Crystal	Theory	Remark	Result	experiment
Pna21 ZnCl2(010) on P63/mmc InGaO3(10-10)	r²SCAN+rVV10 with HSE06 band edges	-	VBO (ZnCl₂ relative to InGaO₃) -0.821 eV; CBO (ZnCl₂ relative to InGaO₃) 1.45 eV	-
Au/GaAs(110) Schottky junction	r²SCAN with HSE06 band edges	this method failed a lab check: a barrier's change between two contacts on one III–V crystal; this method failed a lab check: a barrier's change between two nitrides or other such compounds on Si or Ge	Φ_Bn 0.820 eV; Φ_Bp 0.405 eV	Au on GaAs: Schottky barrier for electrons 0.9 eV (n-type, approximate value), Schottky barrier for holes 0.48 eV (300 K, p-type, vacuum-cleaved surface, capacitance-voltage)